Computed values

r²SCAN gives Ba4Zn3HgAs4 (P1) a density of 5.899 g/cm³, a mean distance to the nearest neighbour of 2.835 Å, a lattice constant a of 5.958 Å, a lattice constant b of 8.391 Å, a lattice constant c of 8.396 Å and a mean distance from the Ba site to its first shell of neighbours of 3.419 Å.
r²SCAN predicts that vacancy-ordered double perovskite Cs2HfBr6 (Fm-3m) has a density of 4.644 g/cm³, a mean distance to the nearest neighbour of 2.899 Å, a lattice constant a of 10.97 Å and a mean distance from the Hf site to its 6 nearest neighbours of 2.618 Å. In the lab, it shows a = 10.91 Å (K2PtCl6 type).
HSE gives NaSr₂LaTe₄ (P2/m) a density of 4.900 g/cm³, a mean distance to the nearest neighbour of 3.247 Å, a lattice constant a of 8.050 Å, a lattice constant b of 4.687 Å, a lattice constant c of 8.043 Å and a β of the conventional cell of 108.9 °.
r²SCAN predicts that Ti2Nb2VN5 (P3m1) has a density of 6.721 g/cm³, a mean distance to the nearest neighbour of 2.146 Å, a lattice constant a of 2.891 Å, a lattice constant c of 13.74 Å and a mean distance from the Ti site to its 6 nearest neighbours of 2.154 Å.
r²SCAN gives PbBi₂HfO₆ (R3) a density of 9.494 g/cm³, a mean distance to the nearest neighbour of 2.178 Å, a lattice constant a of 6.045 Å, a lattice constant c of 14.92 Å and a mean distance from the Hf site to its 3 nearest neighbours of 2.046 Å.
r²SCAN gives Na₅LiO₆ (Cm) a density of 2.420 g/cm³, a mean distance to the nearest neighbour of 1.865 Å, a lattice constant a of 6.250 Å, a lattice constant b of 12.22 Å, a lattice constant c of 4.330 Å and a β of the conventional cell of 115.3 °.
r²SCAN gives AuInPd₂ (P4mm) a density of 12.80 g/cm³, a mean distance to the nearest neighbour of 2.777 Å, a lattice constant a of 3.471 Å, a lattice constant c of 5.652 Å and a mean distance from the Pd site to its first shell of neighbours of 2.954 Å.
r²SCAN gives W₃Al₂ (P4/mbm) a density of 13.30 g/cm³, a mean distance to the nearest neighbour of 2.521 Å, a lattice constant a of 6.719 Å, a lattice constant c of 3.348 Å and a mean distance from the W site to its first shell of neighbours of 2.611 Å.
r²SCAN predicts that Heusler MgNi₂In (Fm3̄m) has a density of 7.440 g/cm³, a mean distance to the nearest neighbour of 2.649 Å, a lattice constant a of 6.118 Å and a mean distance from the Mg site to its 8 nearest neighbours of 2.649 Å. Experiment gives MgNi2In (Fm-3m) a = 6.167 Å (Cu2MnAl type).
r²SCAN gives TiAu₂Cu (P4mm) a density of 13.22 g/cm³, a mean distance to the nearest neighbour of 2.692 Å, a lattice constant a of 3.265 Å, a lattice constant c of 5.955 Å and a mean distance from the Ti site to its 12 nearest neighbours of 2.863 Å.
HSE gives Mg₃SOSe (Cc) a density of 2.865 g/cm³, a mean distance to the nearest neighbour of 2.166 Å, a lattice constant a of 6.461 Å, a lattice constant b of 11.67 Å, a lattice constant c of 6.458 Å and a β of the conventional cell of 107.8 °.
r²SCAN predicts that Al₇P₂As₅ (R3m) has a density of 3.343 g/cm³, a mean distance to the nearest neighbour of 2.419 Å, a lattice constant a of 3.974 Å, a lattice constant c of 68.14 Å and a mean distance from the Al site to its 4 nearest neighbours of 2.434 Å.